DFT results

crystal; symmetry; system; method; average volume per atom [Å³/atom]
Ge₇S₅Se₂; R-3m; under 4 GPa pressure; MACE-MPA-0 (machine-learned potential); 20
Rh₅CuAl₆; Cmmm; -; HSE06 hybrid DFT; 13
stannite Cu2CdGeSe4; I-42m; +2.4% uniaxial strain along [110]; r2SCAN meta-GGA; 23
Nb₂Ni₂Zn₃; C2/m; uniaxial strain ∥ [010]: +2%; SevenNet-l3i5 (machine-learned potential); 14
ZrMo3Se8; R-3m; -; r2SCAN+rVV10; 22
Y₄GeSe₃; P2/c; -; r2SCAN meta-GGA; 24
BeHg₃S₄; P-43m; -; HSE06 hybrid DFT; 22
TiIrNi₂Ge₂; P4mm; -; HSE12s; 13
Rb₂LiAlH₆; Fm-3m; -; DFT (PBEsol); 13
La₂NiAlO₆; R-3; antiferromagnetic order between adjacent (10-10) planes; DFT (PBEsol); 11
Nb₃W₄Mo; P4/mmm; uniaxial strain ∥ [110]: -1%; DFT (PBEsol); 16
Ti₄CoCu₈Al₃; P4/mmm; under 12 GPa pressure; SevenNet-l3i5 (machine-learned potential); 13